DFT results

amorphous InGaZnO4 quenched at 3 K/ps, In atom (bonded to 6 O at 2.11 to 2.39 Å), sample 3, generated by quenching, no defect introduced by r2SCAN with semicore states (remark: such values missed their lab check, which had only other elements; a learned potential made the glass; the sign means little, as η is near 1) → C_Q(¹¹⁵In) 220 MHz